Simulation summary

Rh5Si3 (Pbam), (010) surface, 5.1 Å film / MACE-MPA-0 (machine-learned potential) / specific surface energy: 1.93 J m-2
Ti6O (#65), (010) facet, 8.1 Å thin film / BEEF-vdW (remark: doubtful: it includes the strain energy of another functional's geometry) / specific surface energy: 2.60 J m-2